With r²SCAN, we obtain for a (110) slab of scheelite-type HfSiO4 (space group I41/a, no. 88) (outermost layer 2 O, subsurface HfSi, from the bulk band edges) an EA of 2.4 eV. Calculations on a (110) slab of rock salt BaO (outermost layer BaO, subsurface BaO, from the bulk band edges) with HSE06 yield an EA of 0.5 eV. When BaO (Fm-3m) is measured, the electron affinity is 1.3 eV. With HSE06, we obtain for a (001) slab of ordered CdTe0.25Se0.5S0.25 (space group I-42m, no. 121) (outermost layer half a plane of Cd, subsurface 2 Se, from the bulk band edges) an EA of 4.3 eV. Calculations on the (20-1) surface of V2Se3 (space group C2/m) (ending in Se over Se and Se, from the bulk band edges) with r²SCAN+rVV10 yield an EA of 5.2 eV.